DFT results

Crystal	Space group	System	Method	Remark	Result	lab value
WNi2Ga	P4/mmm	-	HSE	doubtful: it includes the strain energy of another functional's geometry	E_f -0.1 eV per atom	-
dinickel boride	I4/mcm	-	HSE	-	theoretical band gap E_g 0.0 eV	band gap 0 eV (metallic, no gap)
CdSnGeO5	C2/c	-	SevenNet-l3i5 (machine-learned potential)	-	lowest optical-branch frequency at the BZ center (negative for an imaginary mode) 22.09 cm^-1	-
GaAl4P5	I-4m2	-	r²SCAN	-	E_f -0.7 eV per atom	-
NbPtSi	Imma	-	MACE-MPA-0 (machine-learned potential)	-	Voigt–Reuss–Hill shear modulus 82.15 GPa; VRH-averaged elastic modulus E 218.3 GPa; ν_H 0.329; isotropic aggregate V_P 5.235 km/s; polycrystalline transverse sound velocity 2.644 km/s; Debye temperature derived from elastic moduli 358.7 K	-
Ba3FeTa2O9	P-3m1	biaxially strained by +3% in the (0001) plane	r²SCAN+rVV10	doubtful: the cells may be in different spin or electronic states, so their differences needn't come from the stated change	largest on-site spin moment 3.635 μ_B; E_strained − E_unstrained 12.05 meV/atom; mean in-plane stress (negative in compression) 7.284 GPa	-
MoPt3	Pm-3m	+0.75% biaxial strain in the (001) plane	HSE	-	density of states within about 0.2 eV of the Fermi energy 0.546 states/eV per atom; spin polarisation in the vicinity of the Fermi level 72.96 %; largest on-site spin moment 1.913 μ_B; E_strained − E_unstrained 1.635 meV/atom; mean in-plane stress (negative in compression) 2.257 GPa	-
Zr2Co2Sn	P4/mbm	-1.5% uniaxial strain along [001]	BEEF-vdW	-	volume per atom 17 Å3/atom	-
Li2WF6	P312	-	PET-MAD-S 1.6 (machine-learned potential)	doubtful: it relaxed to a cell whose proportions differ from the given one's by over 8%	energy measured from that of the P-31m ordering with an unlike-pair fraction of 67% 48.10 meV/atom	-
Ti2Co3Ge	P6_3/mmc	-	SevenNet-0 (machine-learned potential)	-	volume per atom 13 Å3/atom	-
ordered Ag2CdSn0.5Ge0.5S4	Pm	at 1.5 gigapascals	PET-MAD-S 1.6 (machine-learned potential)	-	volume per atom 23 Å3/atom	-
InCuAl2O4	P-6m2	-1.5% uniaxial deformation along [11-20]	PET-MAD-S 1.6 (machine-learned potential)	without LO-TO splitting	highest Γ-point phonon frequency 779 cm^-1	-
NiCo2HfO6	R3	+2.4% biaxial strain in the (0001) plane	PBEsol+U	doubtful: the cells may be in different spin or electronic states, so their differences needn't come from the stated change	largest on-site spin moment 2.978 μ_B	-
Ga2AlAs3	Cmc21	Cmc21 order with 44% unlike pairs	r²SCAN	-	energy measured from that of the Cmc21 ordering with an unlike-pair fraction of 33% 0.591 meV/atom	-
WS2	-	sheet, -1% biaxial strain in its plane	GGA-PBEsol	-	electron affinity χ 3.7 eV	-
K2Li2RhO4	C2/m	-	GGA-PBEsol	-	total magnetic moment per atom 0.1 Bohr magnetons per atom	-